{"compound": "ScInNb2S8", "space_group": "P2", "method": "r2SCAN", "remark": "doubtful: the cell and its end members may not have kept one structure", "ΔH_mix relative to ScNbS₄ (P2/c) and InNbS₄ (P2/c) [meV/atom]": 5.043}